First-principles data

Within DFT (r2SCAN), CoIr4Ga3 in No. 139 is found to have a plasma frequency of 4.71 eV, a rms Fermi velocity of 8.18 ×10⁵ m/s, a resistivity times mean free path of 19.0 ×10⁻¹⁶ Ω m², a lowest plasma frequency of 4.16 eV, a highest plasma frequency of 4.97 eV and a resistivity times mean free path along best axis of 17.4 ×10⁻¹⁶ Ω m².

Ba4AsOTe in Cmcm was studied in r2SCAN+rVV10, where its plasma frequency equals 2.01 eV, its rms Fermi velocity equals 2.99 ×10⁵ m/s, its resistivity times mean free path equals 39.2 ×10⁻¹⁶ Ω m², its lowest plasma frequency equals 1.42 eV, its highest plasma frequency equals 2.49 eV and its resistivity times mean free path along best axis equals 27.1 ×10⁻¹⁶ Ω m².

La3Pd2Ga9 in No. 71 was studied in DFT (r2SCAN), where its plasma frequency equals 2.87 eV, its rms Fermi velocity equals 4.77 ×10⁵ m/s, its resistivity times mean free path equals 30.1 ×10⁻¹⁶ Ω m², its lowest plasma frequency equals 2.64 eV, its highest plasma frequency equals 3.27 eV and its resistivity times mean free path along best axis equals 23.8 ×10⁻¹⁶ Ω m².

Within DFT (r2SCAN), Ta2V3Mo in No. 166 is found to have a plasma frequency of 3.29 eV, a rms Fermi velocity of 4.66 ×10⁵ m/s, a resistivity times mean free path of 23.4 ×10⁻¹⁶ Ω m², a lowest plasma frequency of 3.05 eV, a highest plasma frequency of 3.71 eV and a resistivity times mean free path along best axis of 19.6 ×10⁻¹⁶ Ω m².